Calculated properties

Formula & Case & Method & Remark & Result \\
\hline
substrate-free HfO₂ film 5 cation layers thick, cut parallel to the (111) plane of the monoclinic P21/c crystal & surface loading of 1 NH₃ for every 49 Å² of each face & r2SCAN+rVV10 & the same calculation in HSE06 missed its lab check; sensitive to the arrangement of H; the k-mesh can miss a band edge & ionisation potential from the bulk valence band maximum averaged over the two faces 6.14 eV \\
free-standing (001) slab of tetragonal (P42/nmc) Hf₀.₅Zr₀.₅O₂ with 2 cation layers & orientation given for a 3.6 × 3.6 × 5.2 Å bulk cell, Hf planes alternating with Zr planes, adsorbate-free, no symmetry breaking allowed & one-shot HSE06 on r2SCAN+rVV10 orbitals and geometries & this method missed its lab check; keeps its phase only while its symmetry is held; the k-mesh can miss a band edge & ionisation potential from the bulk valence band maximum averaged over the two faces 8.21 eV \\
substrate-free ZrO₂ film 8 cation layers thick, cut parallel to the (110) plane of the monoclinic P21/c crystal & surface loading of 3 HCl for every 39 Å² of each face & one-shot HSE06 on r2SCAN+rVV10 orbitals and geometries & not checked against measurements; sensitive to the arrangement of H; the k-mesh can miss a band edge & E_vac − E_VBM averaged over both surfaces 8.83 eV; electron affinity averaged over both surfaces 4.04 eV; computed energy gap (counting any surface states) 4.78 eV \\
a free-standing (0001) film of 4 cation layers cut from layered hexagonal (P63/mmc) GaN & indexed on a 3.3 × 3.3 × 4.7 Å cell, bare & r2SCAN+rVV10 & not checked against measurements; the k-mesh can miss a band edge & ionisation potential referenced to the higher of the two faces' vacuum levels 5.43 eV; ionization potential (IP) at the face with the lower vacuum level 5.40 eV; χ (face with higher E_vac) 3.29 eV; χ (surface with lower E_vac) 3.26 eV; computed energy gap (counting any surface states) 2.14 eV \\
freestanding (101̄0)-oriented film of wurtzite ZnO (P63mc, 4 cation layers thick) & uncovered surfaces & one-shot HSE06 on r2SCAN+rVV10 orbitals and geometries & this method missed its lab check; the k-mesh can miss a band edge & ionisation potential from the bulk valence band maximum averaged over the two faces 7.38 eV \\
free-standing (101) slab of tetragonal (P42/nmc) Hf₀.₅Zr₀.₅O₂ with 6 cation layers & indexed on a 3.6 × 3.6 × 5.2 Å cell, Hf and Zr in alternate planes, bare, doped with 1 La for Hf and 1 interstitial H per 45 Å² cell, dopants in the middle layers & r2SCAN+rVV10 & not checked against measurements; the doped film is only metastable; the k-mesh can miss a band edge & ionisation potential referenced to the higher of the two faces' vacuum levels 7.14 eV; ionization potential (IP) at the face with the lower vacuum level 6.76 eV; χ (face with higher E_vac) 3.08 eV; χ (surface with lower E_vac) 2.70 eV; computed energy gap (counting any surface states) 4.06 eV \\
unsupported (001) thin film of I41/amd anatase TiO₂ with a thickness of 6 metal-atom layers & 2×2 cell, with 1 × (O replaced by 2 Cl) on each face per 57 Å² cell & one-shot HSE06 on r2SCAN+rVV10 orbitals and geometries & this method missed its lab check; the k-mesh can miss a band edge & ionisation potential from the bulk valence band maximum averaged over the two faces 9.24 eV \\
substrate-free Hf₀.₅Zr₀.₅O₂ film with a thickness of 6 cation layers, cut parallel to the (001) plane of the polar Pca21 crystal & polar axis c, Hf and Zr in alternate planes, 1×2 cell, with 2 × (OH⁻ added on the positive face and H⁺ added on the negative face), doped with 1 Sr for Hf and 1 O vacancy per 53 Å² cell, dopants in the outermost cation layer at the polarization's positive face & one-shot HSE06 on r2SCAN+rVV10 orbitals and geometries & not checked against measurements; includes a lasting rearrangement of the host; sensitive to the arrangement of H; the k-mesh can miss a band edge & ionisation energy of the positively polarised face 7.82 eV; ionization energy of the negative polar surface 6.29 eV; χ (P⁺ surface) 2.84 eV; Eea (negatively polarised face) 1.32 eV; computed energy gap (counting any surface states) 4.98 eV \\
isolated slab of 7 cation layers cleaved from bulk rutile GeO₂ (P42/mnm) along the (101) plane & uncovered surfaces & one-shot HSE06 on r2SCAN+rVV10 orbitals and geometries & not checked against measurements; the k-mesh can miss a band edge & E_vac − E_VBM averaged over both surfaces 8.64 eV; electron affinity averaged over both surfaces 5.17 eV; computed energy gap (counting any surface states) 3.48 eV \\
freestanding (101̄0)-oriented film of wurtzite AlN (P63mc, 6 cation layers thick) & (2×1) surface cell of 31 Å², 2 HF adsorbed per side & one-shot HSE06 on r2SCAN+rVV10 orbitals and geometries & not checked against measurements; sensitive to the arrangement of H; the k-mesh can miss a band edge & E_vac − E_VBM averaged over both surfaces 9.09 eV; electron affinity averaged over both surfaces 3.25 eV; computed energy gap (counting any surface states) 5.83 eV \\
unsupported (112̄0) slab of corundum-type α-Ga₂O₃ (space group R3̄c) containing 7 cation layers & hkl relative to a 5.0 Å × 5.0 Å × 13.4 Å cell, unpassivated & one-shot HSE06 on r2SCAN+rVV10 orbitals and geometries & this method missed its lab check; the k-mesh can miss a band edge & ionisation potential from the bulk valence band maximum averaged over the two faces 9.12 eV \\
unsupported monoclinic θ-Al₂O₃(001) film (C2/m, 6 cation layers) & indices based on a 11.8 × 2.9 × 5.6 Å unit cell, -2% in-plane biaxial strain, no adsorbates & r2SCAN+rVV10 & not checked against measurements; the k-mesh can miss a band edge & E_vac − E_VBM averaged over both surfaces 7.20 eV; electron affinity averaged over both surfaces 2.77 eV; computed energy gap (counting any surface states) 4.42 eV \\